We ran DFT (PBEsol) on CdGa4P4Se (R3m) and found that its volume is 21.4 Å³/atom.

We ran DFT (PBEsol) on KSrRhH6 (F-43m) (+2% biaxial strain in the (110) plane) and found that its volume is 12.8 Å³/atom.

We ran GFN1-xTB (tight binding) on TaPt8 (I4/mmm) (+1.6% strain applied along the [100] axis) and found that its volume is 16.6 Å³/atom.

When Sc2Fe2Al (Immm) is calculated with r2SCAN meta-GGA (remark: doubtful), the energy of formation is -0.14 eV/atom.

When Ti4AuC2S (P-6m2) is calculated with HSE06 hybrid DFT, the calculated band gap is 0.00 eV.

We ran DFT-LDA on Ti3VC2Ga2 (P3m1) and found that its calculated band gap is 0.00 eV.

When MnP-type WP (+2% strain along the [100] axis, no transverse cell relaxation) is calculated with HSE06 hybrid DFT, the density of states within about 0.2 eV of the Fermi level is 0.296 states/eV per atom.

We ran CHGNet 0.3.0 (machine-learned potential) on Rb2ScAgCl6 (Fm-3m) and found that its volume is 28.9 Å³/atom.

When Ba2MgIn3 (Cm) (+0.75% biaxial strain in the (001) plane) is calculated with r2SCAN meta-GGA (remark: without LO-TO splitting), the top optical phonon is 210 cm-1.

When Sb2Se2Te (R3m) (-1% strain applied along the [0001] axis) is calculated with DFT-LDA, the lowest optical phonon at the zone centre (negative if imaginary) is 54.38 cm⁻¹.

When Ca2TiO4 (Pbam) is calculated with vdW-DF-cx, the volume is 12.0 Å³/atom.

We ran DFT-LDA on TiW3 (C2/m) and found that its density of states within about 0.4 eV of the Fermi level is 0.709 states/eV per atom.

When ordered In0.8Al0.2N (I-4m2) is calculated with GFN1-xTB (tight binding), the shear modulus (Hill average) is 32.36 GPa, the Young's modulus (Hill average) is 85.61 GPa, the elastic constant C11 is 133.1 GPa, the elastic constant C12 is 51.41 GPa, the elastic constant C13 is 63.91 GPa and the elastic constant C33 is 102.6 GPa.

When CsSrBiBr6 (P312) ((11-20) biaxial strain, ε = +1.6%) is calculated with DFT (PBEsol) (remark: without LO-TO splitting), the top optical phonon is 160 cm-1.

When WSeTe (C2/m) (-3% (100) biaxial strain, out-of-plane dimension fixed) is calculated with rVV10, the density of states within about 0.2 eV of the Fermi level is 0.272 states/eV per atom, the energy relative to the unstrained cell is 28.43 meV/atom and the mean in-plane stress, positive in tension is -6.478 GPa.

When SrPtGe3 (I4mm) is calculated with r2SCAN+SOC, the density of states within about 0.2 eV of the Fermi level is 0.305 states/eV per atom.

We ran SevenNet-l3i5 (machine-learned potential) on WRu3Ge4 (R3) and found that its shear modulus (Hill average) is 54.44 GPa, its Young's modulus (Hill average) is 144.7 GPa, its elastic constant C11 is 236.8 GPa, its elastic constant C12 is 118.7 GPa, its elastic constant C13 is 78.74 GPa and its elastic constant C33 is 245.0 GPa.

When VPd2 (Immm) is calculated with DFT (PBEsol) (remark: without LO-TO splitting), the top optical phonon is 231 cm-1.

We ran DFT (PBEsol) on NaRuF6 (R-3) ((0001) biaxial strain, ε = -1%) (remark: doubtful: it relaxed to a cell whose proportions differ from the given one's by over 8%) and found that its volume is 16.4 Å³/atom.

We ran GW (G0W0 from HSE06) on Na2CuSbS4 (I-42m) and found that its calculated smallest direct gap is 2.193 eV.

We ran DFT (PBEsol) on RbMg4SbBi2 (P4/mmm) (remark: without LO-TO splitting) and found that its top optical phonon is 263 cm-1.

We ran r2SCAN meta-GGA on CrAl3 (I4/mmm) (remark: not the ground state) and found that its net moment is 0.52 μB/atom.

We ran PET-MAD-S 1.6 (machine-learned potential) on Cs2PbCl2At2 (I4/mmm) (6 GPa) (remark: without LO-TO splitting) and found that its top optical phonon is 244 cm-1.

We ran PET-OMAD-S (machine-learned potential) on Pd3Hg (I4/mmm) (remark: without LO-TO splitting) and found that its top optical phonon is 196 cm-1.